Calculated properties

tetragonal Ga4NPAs2 (P-4m2, No. 115) by DFT-r2SCAN → lattice constant a 3.779 Å, lattice constant c 10.54 Å
TiBi4 (C2/c) by BLYP → density of states within about 0.4 eV of the Fermi level 0.688 states/eV per atom
monoclinic In2AlP2As (Cm, No. 8), neutral Al vacancy (V_Al) (next to 1 As and 3 P), 36-atom simulation cell, with respect to the elemental phases by DFT-PBEsol → formation energy 3.36 eV
Ca3MnGa3Ge2 (P-62m), (10-10) surface, 18.1 Å film by DFT-r2SCAN → calculated band gap 0.00 eV